Simulation summary

NaInSnO4 (P4122), ion: Na, by: vacancy, directions: 1 by r2SCAN (on a learned potential's structures, which DFT didn't relax again where its forces were small, with any size correction from that potential's own relaxations) => migration barrier for Na by vacancies along the easiest path 0.29 eV
MnAl9Si2 (P-3m1) by DFT (r2SCAN) => formation energy 0.04 eV per atom